Simulation summary

At the r²SCAN+rVV10 level, the band of the symmetric C-H stretch of CH3 bonded to N (the higher in wavenumber of 2 such; one mode per cell) at the reacting site after the step Hf(NEtMe)4 → Hf(NEtMe)3* + NEtMe* on bare α-quartz SiO2(0001), closed by siloxane bridges (1.4 nm² cell) (remark: the product may have lower forms) shows a bond length averaged over the stretching bonds of 1.091 Å and a Cartesian harmonic force constant k coupling the two atoms along their bond of 30.4 eV/Å².

According to PBEsol, the band of the antisymmetric Si-H stretch of SiH3 bonded to Si (2 modes per cell) at the reacting site after the step SiH4(g) → SiH3* + H* (at an adatom and the nearest rest atom (bare Si and bare Si)) on clean Si(111)-2×2 with adatoms (1.5 nm² per periodic cell) (remark: the product may have lower forms) has a bond length averaged over the stretching bonds of 1.501 Å.